r2SCAN+SOC run on orthorhombic TaNb2C2 (Immm), on the lattice of ZrNb2C2 finished: density of states within about 0.2 eV of the Fermi level = 0.417 states/eV per atom